Calculated properties

DFT-r2SCAN run on amorphous Ga-Zn-O with Ga:Zn = 5:1, Ga atom (neighbours O at 1.86, 1.89 and 1.95 Å; nearest metal Ga at 3.07 Å; 1.87 Å from the defect) with the most spin in its sphere at an O vacancy (charge +1; the missing O was bonded to 3 Ga; nearest metals Ga at 1.9 Å, Ga at 2.1 Å, Ga at 2.9 Å, Ga at 3.0 Å and Zn at 3.5 Å) (remark: not checked against measurements; a learned potential made the glass; this method's Ga and In couplings were 30 to 70% too small in two measured radicals; the isotropic part lacks core polarization; this form is never the stable one in HSE06) finished: A_iso(⁶⁹Ga) = 2643 MHz, ⁶⁹Ga hyperfine tensor eigenvalue closest to zero = 2574 MHz, ⁶⁹Ga hyperfine coupling A_yy (intermediate-magnitude principal value) = 2575 MHz, ⁶⁹Ga hyperfine coupling A_zz (largest-magnitude principal value) = 2779 MHz
HSE06 on r2SCAN+rVV10 geometries run on ZrO2:S in the polar Pca21 orthorhombic phase, 3.12% anion-site substitution, zero stress, Zr32O62S2 supercell, homogeneous switching via Pbcm with O atoms crossing the cation planes finished: calculated band gap (at the transition state) = 3.73 eV
DFT-r2SCAN run on amorphous InGaZnO4, Zn atom (neighbours O at 1.89, 1.91, 1.91 and 2.47 Å; nearest metal Ga at 2.92 Å; 4.52 Å from the defect) at an O vacancy holding one H (charge 0; as H on metal; the missing O was bonded to 3 In and 1 Zn; nearest metals Zn at 1.8 Å, In at 2.2 Å, In at 2.4 Å, In at 2.6 Å and Zn at 3.0 Å) (remark: a learned potential made the glass; it may ionize in a larger cell; this form is never the stable one in HSE06) finished: atomic s spin population ρ_s in the PAW sphere = 0.003 electrons, p-orbital spin population in the atom's PAW sphere = 0.009 electrons, on-site d spin population (PAW sphere) = 0.010 electrons
harmonic transition-state theory on r2SCAN+rVV10//rev-vdW-DF2 run on reaction CuH* + H* → Cu* + H2* on Al/Cu-terminated η2-CuAl(001) (axes b < c < a) (remark: the same calculation in rev-vdW-DF2 missed its lab check on barriers; the saddle is only one stage's, and another may be higher; DFT didn't follow the whole path) finished: log10 k_b (s⁻¹ per site, unit coverages) at 300 °C = 13.0
r2SCAN+rVV10 run on Ge(111) with each topmost Ge atom capped by a single H, band of the umbrella of CH3 bonded to N (mixed with the antisymmetric deformation of CH3 bonded to N; 6 modes per cell) at the reacting site after the step Ge-H* + Hf(NMe2)4 → Ge-Hf(NMe2)3* + HNMe2, 1.2 nm² per periodic cell (remark: the product may have lower forms) finished: intensity-weighted band centre (harmonic) = 1445 cm⁻¹, harmonic frequency ω of the deuterated analog (D for H) = 1100 cm⁻¹
DFT-r2SCAN run on amorphous In-Ga-O with In:Ga = 1:5, In atom (bonded to 5 O at 2.13 to 2.20 Å), quenched sample no. 8, free of defects (remark: such values missed their lab check, which had only other elements; a learned potential made the glass) finished: C_Q(¹¹⁵In) = 235 MHz, electric-field-gradient (EFG) asymmetry η = 0.89
r2SCAN+rVV10//rev-vdW-DF2 run on reaction Al(C2H5)3* → Al(C2H5)2* + C2H5* on Al-terminated γ-TiAl(110) precovered with 17.5 Al per nm², slab cell with a surface area of 1.37 nm² (remark: the same calculation in rev-vdW-DF2 missed its lab check on clean surfaces' barriers; no saddle was found on the path; the slab's lower magnetic state isn't used) finished: energy barrier of the proposed pathway from the adsorbed reactant = 0.06 eV, apparent barrier along the proposed path, referenced to the gas-phase reactant = -1.13 eV, adsorbate-induced change in the proposed pathway's maximum energy with respect to the clean surface (gas reference) = 0.18 eV
PBEsol on r2SCAN geometries run on InP(100)-(2×2), ending in P dimers with one H each, recoil ejection of H from the surface, kick along the outward normal to the H atom, which has 1 H-P bond to the surface and is outermost, 1.39 nm² cell at 0 K (remark: not checked against measurements) finished: ΔE for removal of neutral H to infinity (all atoms frozen) = 3.40 eV
DFT-r2SCAN run on Cl substituting for Si at the coincidence interface of B20 CoSi(001) with Ru(0001), substituting for Si 1.5 Å from the interface plane, one solute atom per 0.96 nm², matched at 5:15 surface cells, rotated by 11.6°, Ru strained by 2.5% and -1.4% (remark: not checked against measurements; an idealized interface, with no sites tried inside the Ru; r2SCAN probably overstates its magnetism; may not be fully relaxed; the host has moments that may be an artifact; the interface was relaxed in a higher electronic state) finished: segregation energy relative to a substitutional site in bulk CoSi (negative = favorable segregation) = -1.71 eV
r2SCAN+rVV10 run on (101) face of α-cristobalite SiO2 carrying 4.9 Si-CH3 per nm², etch step (*O)3Si(CH3) + HF(g) + NH3(g) → (*O)2SiF(CH3) + *OH + NH3(g) (HF breaking the Si-O back bond, with NH3 as the proton's relay), A_cell = 1.63 nm² finished: interatomic distance between the newly bonded Si and F atoms in the product = 1.61 Å, interatomic distance between the newly bonded O and H atoms in the product = 0.97 Å
r2SCAN+rVV10 run on fluorinated (-111) surface of monoclinic HfO2 with 18.3 F atoms per nm², ligand transfer F* + AlCl(CH3)2 → Cl* + AlF(CH3)2, which hands Cl to a top Hf atom (originally bonded to 5 F and 3 O; already with 1 Cl in place of as many F), 1.31 nm² slab cell (remark: not checked against measurements; the ligand ends on another atom; the starting surface has a lower form; the surface is metastable, as it has a lower form) finished: ΔE_rxn from the most strongly bound state found to the separated products = 2.02 eV
r2SCAN+rVV10 run on otherwise H-covered GaN(0001)-2×2 with N adatoms, reaction OH* + H* → H2O(g) (recombinative desorption) at an adatom and the nearest rest atom (N-H and Ga-OH), 1.05 nm² cell (remark: the saddle may be that of another motion) finished: d(H–O) at the TS (bond formed) = 0.97 Å, transition-state interatomic distance of the N–H bond broken in the reaction = 2.94 Å, transition-state interatomic distance of the Ga–O bond broken in the reaction = 2.16 Å, lower bound on ν_imag at the transition state = 361 cm⁻¹